orthorhombic CaGe2O5, Cr(Ge) defect (6-fold site), 1-in-8 replacement
functional: HSE
a: 7.358 Å
length of lattice vector b: 8.266 Å
cell length c: 5.728 Å
⟨d_NN⟩ (dopant site, 6-fold coordination): 1.910 Å
relative variation of the volume per atom: 0.285 %

Rb2LaBiS4 [P2/m, No. 10]
functional: HSE
a: 7.324 Å
length of lattice vector b: 4.235 Å
cell length c: 8.055 Å

TiCuAl4 [I4/mmm, No. 139]
functional: r²SCAN
a: 6.361 Å
cell length c: 5.475 Å

Nb5As4 [I4/m, No. 87]
functional: r²SCAN
a: 9.892 Å
cell length c: 3.468 Å

CaRuO4 [I41/amd], Mg substituting for Ca, 1 in 6
functional: r²SCAN
a: 7.294 Å
cell length c: 6.465 Å
⟨d_NN⟩ (dopant site, 8-fold coordination): 2.331 Å
relative variation of the volume per atom: -2.587 %

LiInSi2O6 pyroxene, Pb(In) defect, 1-in-4 replacement
functional: r²SCAN
a: 9.895 Å
length of lattice vector b: 9.225 Å
cell length c: 5.416 Å
⟨d_NN⟩ (dopant site, 6-fold coordination): 2.333 Å
relative variation of the volume per atom: 2.541 %

RbH2OF [Pnma], Br substituting for F, 1 in 8
functional: r²SCAN
a: 8.075 Å
length of lattice vector b: 4.284 Å
cell length c: 8.662 Å
⟨d_NN⟩ (dopant site, 2-fold coordination): 2.226 Å
relative variation of the volume per atom: 8.471 %

La5Sn3Cl [P6_3/mcm, No. 193], C(Cl) defect, 1-in-4 replacement
functional: r²SCAN
a: 9.588 Å
cell length c: 7.063 Å
⟨d_NN⟩ (dopant site, 8-fold coordination): 2.926 Å
relative variation of the volume per atom: -0.049 %

δ-GaSe [P6_3mc, No. 186]
functional: r2SCAN+D3(BJ)
a: 3.754 Å
cell length c: 32.08 Å
crystal density: 5.045 g/cm³
⟨d_NN⟩: 2.443 Å
avg. interlayer spacing: 8.020 Å
lab value: a = 3.755, c = 31.99 Å (δ, single crystal, X-ray diffraction); GaSe (phase not stated): density 5.03 g/cm³ (298 K)

ZrAgZnSn [Pmmm, No. 47], Cd(Sn) defect, 1-in-8 replacement
functional: r²SCAN
a: 4.105 Å
length of lattice vector b: 4.239 Å
cell length c: 4.382 Å
⟨d_NN⟩ (dopant site, 12-fold coordination): 2.969 Å
relative variation of the volume per atom: -0.052 %

Ta2Nb10Sn3As [Pmmm, No. 47], Ga(Sn) defect (next to 12 Nb), 1-in-6 replacement
functional: r²SCAN
a: 5.220 Å
length of lattice vector b: 5.271 Å
cell length c: 10.48 Å
⟨d_NN⟩ (dopant site, 12-fold coordination): 2.889 Å
relative variation of the volume per atom: -0.944 %

Sn3SSe5 [P31m, No. 157]
functional: r2SCAN+D3(BJ)
a: 6.577 Å
cell length c: 6.187 Å
crystal density: 5.610 g/cm³
⟨d_NN⟩: 2.655 Å
average distance between Sn and its 6 nearest neighbours: 2.689 Å

TaAl7 [Fm-3m], Pb substituting for Al (next to 10 Al and 2 Ta), 1 in 56
functional: r²SCAN
a: 8.035 Å
⟨d_NN⟩ (dopant site, 12-fold coordination): 2.950 Å
relative variation of the volume per atom: 1.321 %

Ti3WCo2 [P4/mmm, No. 123]
functional: r²SCAN
a: 3.040 Å
cell length c: 9.053 Å

Mg8La, thin (110)-oriented layer, ~14 Å thick ({100} of the parent cubic lattice)
functional: GGA-PBEsol
a: 4.788 Å
length of lattice vector b: 13.55 Å
⟨d_NN⟩: 3.150 Å
height difference Δz between the highest and lowest atoms: 11.52 Å

CaTi2O4-type MgAl2O4, Ga(Al) defect, 1-in-20 replacement
functional: HSE
a: 2.778 Å
length of lattice vector b: 9.184 Å
cell length c: 9.378 Å
⟨d_NN⟩ (dopant site, 6-fold coordination): 1.978 Å
relative variation of the volume per atom: 0.684 %

V5RhPt4 [P4/mmm, No. 123]
functional: r²SCAN
a: 2.689 Å
cell length c: 19.20 Å

GeSi15 [R3, No. 146], Sb(Si) defect (site 5 of 7), 1-in-30 replacement
functional: r²SCAN
a: 9.493 Å
cell length c: 11.57 Å
⟨d_NN⟩ (dopant site, 4-fold coordination): 2.604 Å
relative variation of the volume per atom: 1.617 %

Sc2S3 [Fddd, No. 70], As(S) defect (site 1 of 2), 1-in-24 replacement
functional: r²SCAN
a: 7.378 Å
length of lattice vector b: 10.49 Å
cell length c: 22.18 Å
⟨d_NN⟩ (dopant site, 4-fold coordination): 2.705 Å
relative variation of the volume per atom: 0.506 %

CdSnS2 [P4/mmm]
functional: r2SCAN+rVV10
a: 3.962 Å
cell length c: 5.589 Å

K3B6O10Cl [R3m, No. 160], Ba(K) defect, 1-in-9 replacement
functional: HSE
a: 10.12 Å
cell length c: 8.893 Å
⟨d_NN⟩ (dopant site, 6-fold coordination): 2.812 Å
relative variation of the volume per atom: -0.063 %

TaRu5Al4 [P4/mmm, No. 123], Cu(Ru) defect (next to 4 Al, 6 Ru and 4 Ta), 1-in-20 replacement
functional: r²SCAN
a: 3.039 Å
cell length c: 14.97 Å
⟨d_NN⟩ (dopant site, 14-fold coordination): 2.836 Å
relative variation of the volume per atom: -0.105 %

Ba2NH [P-3m1, No. 164], S(N) defect, 1-in-9 replacement
functional: r²SCAN
a: 3.956 Å
cell length c: 7.003 Å
⟨d_NN⟩ (dopant site, 6-fold coordination): 2.978 Å
relative variation of the volume per atom: 3.235 %

Cu2ZnSiSe3Te [Cm]
functional: r²SCAN
a: 8.013 Å
length of lattice vector b: 7.930 Å
cell length c: 6.890 Å